Mn2FeTe3 in R32 (-2.25% biaxial strain in the (0001) plane, other dimensions held) was studied in LDA, where its net magnetization equals 1.4 μB per atom.
PdSeS in Pca2_1 (+1.6% biaxial strain in the (001) plane, other dimensions held) was studied in rev-vdW-DF2, where its average in-plane normal stress (+ tensile, − compressive) equals 2.894 GPa.
Within PBE, K2TaNbO6 in Fm-3m (-2.4% biaxial strain in the (001) plane, other dimensions held) is found to have an elastic strain energy of 24.49 meV atom⁻¹ and an average in-plane normal stress (+ tensile, − compressive) of -13.14 GPa.
Ni3Ag3Sn2 in Pmm2 was studied in MACE-MPA-0 (machine-learned potential) (remark: without LO-TO splitting), where its top zone-centre optical mode equals 187 cm-1.
Within PBE+U, BaCa4V5O15 in P1 is found to have a net magnetization of 0.1 μB per atom.
Ta3VB4 in Pm was studied in LAK (remark: doubtful: it includes the strain energy of another functional's geometry), where its formation energy per atom equals -0.8 eV atom⁻¹.
Within MACE-MPA-0 (machine-learned potential), Eu2OTe in R-3m is found to have a lowest optical-branch frequency at the BZ center (negative for an imaginary mode) of 73.17 cm-1.
Li8ZrO6 in R-3 was studied in PBE, where its cell volume per atom equals 9 Å^3/atom.